With HSE06 ΔSCF on r2SCAN geometries, we obtain for a Zn atom (neighbours O at 1.90, 1.97, 1.97 and 2.02 Å; nearest metal Ga at 2.97 Å) in non-crystalline InGaZnO4 (sample 6, generated by quenching, no defect introduced) (remark: not checked against measurements; a learned potential made the glass) a core-level Zn 2p binding-energy shift (relative to its element's mean in the defect-free film) of -0.53 eV.